Zn3SnO5 (Pmn21) by r²SCAN+rVV10 → net spin moment 0.00 μB per atom
GdPaO₄ (R3̄m) by DFT-r2SCAN → net spin moment 0.00 μB per atom
SrTaCu₂As₃ (P4̄m2) by DFT-r2SCAN → net spin moment 0.00 μB per atom
ScMg2Si2 (P42/mnm) by DFT-r2SCAN → net spin moment 0.00 μB per atom
BaGa₂GeTe₅ (P1̄) by DFT-r2SCAN → net spin moment 0.00 μB per atom
ZnCo₃S₄ (Pmn2₁) by DFT-r2SCAN → net spin moment 0.00 μB per atom
Ba₂PF (P2₁/c) by DFT-r2SCAN → net spin moment 0.00 μB per atom
CuIrO₃ (P2₁) by DFT-r2SCAN → net spin moment 0.00 μB per atom
SrSnC (Cmmm) by DFT-r2SCAN → net spin moment 0.00 μB per atom
Y₂Fe₂C₂H (Pmmm) by DFT-r2SCAN → net spin moment 0.00 μB per atom
V₂NiCuSi₂ (Pmc2₁) by DFT-r2SCAN → net spin moment 0.00 μB per atom
Y2BiNiO6 (P1) by r²SCAN+U+rVV10 → net spin moment 0.00 μB per atom
ScCrTaO₇ (C2) by r²SCAN+rVV10 → net spin moment 0.00 μB per atom
La2YGaO6 (Cmc21) by DFT-r2SCAN → net spin moment 0.00 μB per atom
GdIn3O6 (Pca21) by DFT-r2SCAN (remark: the magnetic order is undecided) → net spin moment 0.00 μB per atom
Gd₃Nb₄O₃ (P2₁/m) by DFT-r2SCAN → net spin moment 0.00 μB per atom